* SnInBiTe4, freestanding sheet: HSE06 hybrid DFT theoretical minimum direct energy gap 1.053 eV
* monoclinic Cs2InSb (P2_1/m, No. 11), +1% uniaxial strain along [010]: PET-OMAD-S (machine-learned potential) elastic strain energy 0.302 meV/atom, uniaxial stress σ (positive in tension) 0.204 GPa
* WSO6, freestanding sheet: DFT (PBEsol) theoretical band gap Eg 0.00 eV
* orthorhombic Ca2Co2Cu (Immm, No. 71), spins parallel: AM05 near-Fermi-level density of states (DOS, window half-width ≈ 0.4 eV) 1.056 states/eV per atom, spin polarisation near the Fermi level -44.88 %, maximum spin magnetic moment on a single atom 1.057 Bohr magnetons
* HfFeIr2Co2Ga2 (P-4m2): HSE06 hybrid DFT theoretical band gap Eg 0.00 eV
* orthorhombic Co2CuNi2Al5 (Amm2, No. 38): MS1 near-Fermi-level density of states (DOS, window half-width ≈ 0.2 eV) 0.392 states/eV per atom
* Li8Cu (C2/m): PET-OMat-S (machine-learned potential) heat of formation 0.00 eV/atom
* Sc4FePt (P4/mmm): BEEF-vdW atomic volume 19.8 A^3/atom
* cubic BaSnF6 (Fm-3m, No. 225), -0.8% biaxial strain in the (111) plane: r2SCAN meta-GGA theoretical band gap Eg 6.76 eV
* orthorhombic AgIrCu2Al2 (Fmm2, No. 42): DFT (PBEsol) near-Fermi-level density of states (DOS, window half-width ≈ 0.2 eV) 0.309 states/eV per atom
* monoclinic RuBi2O6 (C2/m, No. 12), +1.6% biaxial strain in the (100) plane: WC near-Fermi-level density of states (DOS, window half-width ≈ 0.4 eV) 0.343 states/eV per atom
* C2H2N2O (Pnma), at 1 GPa: evGW0@r2SCAN theoretical minimum direct energy gap 7.727 eV